Formula  System  Functional  Remark  Result
wurtzite Al0.67Sc0.33N with 16.7% La on the cation sublattice  (0001) film at +1% biaxial strain, one quasi-random Al24Sc16La8N48 cell, uniform polarization reversal through the layered hexagonal structure  r2SCAN meta-GGA  not checked against measurements  ferroelectric switching barrier 219.6 meV per formula unit; energy difference between the reversed and initial states at fixed dopant positions 5.4 meV per formula unit; c-axis spontaneous polarization, half the polarization change on switching 89.8 μC cm⁻²
wurtzite GaN with 25% Yb on the cation sublattice  stress-free, one quasi-random Ga36Yb12N48 cell, uniform polarization reversal through the layered hexagonal structure  r2SCAN meta-GGA  not checked against measurements  ferroelectric switching barrier 308.3 meV per formula unit; energy difference between the reversed and initial states at fixed dopant positions 7.4 meV per formula unit; c-axis spontaneous polarization, half the polarization change on switching 115.5 μC cm⁻²
Y,Ta-codoped polar orthorhombic HfO2 (Pca2₁) with 12.5% Y and 12.5% Ta on the cation sites  stress-free, one quasi-random Hf24Y4Ta4O64 cell, uniform polarization reversal with the polar and spacer layers swapping roles  DFT (PBEsol)  not checked against measurements; another path to the same state is lower  ferroelectric switching barrier 69.9 meV per formula unit
wurtzite Al0.75Sc0.25N with Zn on 8.33% of the cation sites and Si on 8.33% of the cation sites  stress-free, one quasi-random Al28Sc12Si4Zn4N48 cell, uniform polarization reversal through the layered hexagonal structure  r²SCAN+rVV10  not checked against measurements  ferroelectric switching barrier 154.7 meV per formula unit; energy difference between the reversed and initial states at fixed dopant positions 9.6 meV per formula unit; c-axis spontaneous polarization, half the polarization change on switching 117.6 μC cm⁻²
polar orthorhombic (Pca21) Hf0.5Zr0.5O2 with Ce on 12.5% of the cation sites  stress-free, one quasi-random Hf14Zr14Ce4O64 cell, uniform polarization reversal with the polar and spacer layers swapping roles  r²SCAN+rVV10  not checked against measurements; the band's highest image may be no saddle; another path to the same state is lower  ferroelectric switching barrier 87.6 meV per formula unit
polar orthorhombic (Pca21) HfO2 with V on 6.25% of the cation sites and N on 3.12% of the anion sites  stress-free, one quasi-random Hf30V2O62N2 cell, uniform polarization reversal with the polar and spacer layers swapping roles  r2SCAN meta-GGA  not checked against measurements  ferroelectric switching barrier 41.4 meV per formula unit; energy difference between the reversed and initial states at fixed dopant positions 19.5 meV per formula unit; c-axis spontaneous polarization, half the polarization change on switching 44.8 μC cm⁻²
Sr/Ti co-substituted wurtzite GaN with cation-site fractions of 12.5% Sr and 12.5% Ti  stress-free, one quasi-random Ga36Sr6Ti6N48 cell, lowest unconstrained path found for polarization reversal in 48 formula units  DFT (PBEsol)  not checked against measurements  ferroelectric switching barrier 74.8 meV per formula unit
polar orthorhombic HfO2 with Ti substituting for 6.25% of the cations  (111) film at -1% biaxial strain, one quasi-random Hf30Ti2O64 cell, lowest unconstrained path found for polarization reversal in 32 formula units  r2SCAN meta-GGA  not checked against measurements  ferroelectric switching barrier 38.4 meV per formula unit
yttrium-doped ZrO2 in the polar Pca2_1 phase, Y on 6.25% of cation sites with compensating V_O on 1.56% of O sites  (111) film at -1% biaxial strain, one quasi-random Zr30Y2O63 cell, uniform polarization reversal with oxygen crossing the cation planes, through Pbcm  r²SCAN+rVV10  not checked against measurements  ferroelectric switching barrier 127.8 meV per formula unit; energy difference between the reversed and initial states at fixed dopant positions 5.0 meV per formula unit; c-axis spontaneous polarization, half the polarization change on switching 65.8 μC cm⁻²; out-of-plane Ps 38.8 μC cm⁻²
Gd–Ti co-doped polar o-phase Hf0.5Zr0.5O2 (Pca2_1) with Gd on 12.5% and Ti on 6.25% of cation sites, compensated by vacancies on 3.12% of O sites  stress-free, one quasi-random Hf13Zr13Gd4Ti2O62 cell, lowest unconstrained path found for polarization reversal in 32 formula units  r²SCAN+rVV10  not checked against measurements; the polar phase is strongly distorted  ferroelectric switching barrier 62.4 meV per formula unit
wurtzite ZnO with 16.7% Mg on the cation sublattice  (0001) film at -3% biaxial strain, one quasi-random Zn40Mg8O48 cell, lowest unconstrained path found for polarization reversal in 48 formula units  DFT (PBEsol)  not checked against measurements  ferroelectric switching barrier 65.4 meV per formula unit
In,Nb-codoped polar orthorhombic ZrO2 (Pca2₁) with 12.5% In and 12.5% Nb on the cation sites  stress-free, one quasi-random Zr24In4Nb4O64 cell, uniform polarization reversal with the polar and spacer layers swapping roles  DFT (PBEsol)  not checked against measurements  ferroelectric switching barrier 36.6 meV per formula unit; energy difference between the reversed and initial states at fixed dopant positions 1.0 meV per formula unit; c-axis spontaneous polarization, half the polarization change on switching 53.5 μC cm⁻²
La,Ta-codoped polar orthorhombic HfO2 (Pca2₁) with 3.12% La and 3.12% Ta on the cation sites  stress-free, one quasi-random Hf30LaTaO64 cell, lowest unconstrained path found for polarization reversal in 32 formula units  r²SCAN+rVV10  not checked against measurements  ferroelectric switching barrier 59.0 meV per formula unit
wurtzite GaN with 8.33% Lu on the cation sublattice  (0001) film at -3% biaxial strain, one quasi-random Ga44Lu4N48 cell, lowest unconstrained path found for polarization reversal in 48 formula units  r2SCAN meta-GGA  not checked against measurements  ferroelectric switching barrier 110.2 meV per formula unit
ZrO2 in space group Pca2₁ (No. 29)  (001) film at +3% biaxial strain, uniform polarization reversal with oxygen crossing the cation planes, through Pbcm  DFT (PBEsol)  not checked against measurements  ferroelectric switching barrier 145.4 meV per formula unit; c-axis spontaneous polarization, half the polarization change on switching 72.3 μC cm⁻²
titanium-doped wurtzite Al0.67Sc0.33N (6.25% of the cation sites) with 2.08% compensating cation vacancies  stress-free, one quasi-random Al28Sc16Ti3N48 cell, lowest unconstrained path found for polarization reversal in 48 formula units  HSE06 on r²SCAN+rVV10 geometries  not checked against measurements  ferroelectric switching barrier 32.6 meV per formula unit
chromium-doped ZrO2 in the polar Pca2_1 phase, Cr on 12.5% of cation sites with compensating V_O on 3.12% of O sites  stress-free, one quasi-random Zr28Cr4O62 cell, uniform polarization reversal through the tetragonal structure  DFT (PBEsol)  not checked against measurements; the tetragonal structure is distorted  ferroelectric switching barrier 81.3 meV per formula unit; energy difference between the reversed and initial states at fixed dopant positions 38.1 meV per formula unit; c-axis spontaneous polarization, half the polarization change on switching 39.2 μC cm⁻²
polar orthorhombic (Pca21) Hf0.5Zr0.5O2 with Sr on 6.25% of the cation sites and compensating vacancies on 3.12% of the O sites  stress-free, one quasi-random Hf15Zr15Sr2O62 cell, lowest unconstrained path found for polarization reversal in 32 formula units  HSE06 on r²SCAN+rVV10 geometries  not checked against measurements  ferroelectric switching barrier 34.4 meV per formula unit
calcium-doped ZrO2 in the polar Pca2_1 phase, Ca on 3.12% of cation sites with compensating V_O on 1.56% of O sites  (111) film at +2% biaxial strain, one quasi-random Zr31CaO63 cell, uniform polarization reversal through the tetragonal structure  DFT (PBEsol)  not checked against measurements  ferroelectric switching barrier 18.4 meV per formula unit; energy difference between the reversed and initial states at fixed dopant positions 6.8 meV per formula unit; c-axis spontaneous polarization, half the polarization change on switching 43.5 μC cm⁻²
wurtzite GaN:Ca (12.5% of cation sites) with compensating N vacancies (4.17% of N sites)  stress-free, one quasi-random Ga42Ca6N46 cell, lowest unconstrained path found for polarization reversal in 48 formula units  DFT (PBEsol)  not checked against measurements  ferroelectric switching barrier 69.4 meV per formula unit
polar orthorhombic (Pca21) Hf0.5Zr0.5O2 with Gd on 6.25% of the cation sites and compensating vacancies on 1.56% of the O sites  (001) film at +1% biaxial strain, one quasi-random Hf15Zr15Gd2O63 cell, uniform polarization reversal through the tetragonal structure  DFT-LDA  not checked against measurements; the tetragonal structure is no minimum here, so the path may pass by others  ferroelectric switching barrier 48.6 meV per formula unit; energy difference between the reversed and initial states at fixed dopant positions 18.3 meV per formula unit; c-axis spontaneous polarization, half the polarization change on switching 48.5 μC cm⁻²
polar orthorhombic HfO2 with Ce substituting for 25% of the cations  stress-free, one quasi-random Hf24Ce8O64 cell, uniform polarization reversal with the polar and spacer layers swapping roles  r2SCAN meta-GGA  not checked against measurements  ferroelectric switching barrier 33.6 meV per formula unit; energy difference between the reversed and initial states at fixed dopant positions 13.7 meV per formula unit; c-axis spontaneous polarization, half the polarization change on switching 40.4 μC cm⁻²
wurtzite AlN with 8.33% Gd on the cation sublattice  (0001) film at +3% biaxial strain, one quasi-random Al44Gd4N48 cell, uniform polarization reversal through the layered hexagonal structure  r2SCAN meta-GGA  not checked against measurements  ferroelectric switching barrier 233.6 meV per formula unit; energy difference between the reversed and initial states at fixed dopant positions 0.7 meV per formula unit
polar orthorhombic (Pca21) ZrO2 with La on 6.25% of the cation sites, Si on 3.12% of the cation sites and compensating vacancies on 1.56% of the O sites  stress-free, one quasi-random Zr29La2SiO63 cell, lowest unconstrained path found for polarization reversal in 32 formula units  DFT-LDA  not checked against measurements; its saddle is one of uniform reversal  ferroelectric switching barrier 23.8 meV per formula unit